a-SiO2 with a surface OH coverage of 4.1 per nm², reaction [C2H3O2]* + Hf(MeCp)2Me(OMe) → Me* + [C2H3O2]Hf(MeCp)2(OMe) (Hf(MeCp)2Me(OMe) = methoxo(methyl)bis(methylcyclopentadienyl)hafnium) at a full inhibitor layer of acetic acid (bound by AcOH + OH* → C2H3O2* + H2O; 3.4 per nm²), less one molecule per cell,, in-plane cell area 1.45 nm², pressure of the gas 10 Pa by transition-state theory on r²SCAN+rVV10 (remark: not checked against measurements; an unconfirmed saddle; one patch of a glass that a learned potential made; the slab has a lower form; with estimated vibrations) -> base-10 logarithm of the Arrhenius A factor for reaction from the adsorbed precursor state in s⁻¹ at 250 °C 13.0, log10(k/s⁻¹) from the adsorbed state at 250 °C -7.2